DFT results

At the DFT (r2SCAN) level, Ar bound to the Ta vacancy in cubic TaC (space group Fm-3m) (Ar coordinated by 6 C and 12 Ta) shows a vibrational energy ħω of Ar in the fixed host (lowest of three modes) of 39 meV, a vibrational energy ħω of Ar in the fixed host (middle of three modes) of 39 meV and a vibrational energy ħω of Ar in the fixed host (highest of three modes) of 39 meV.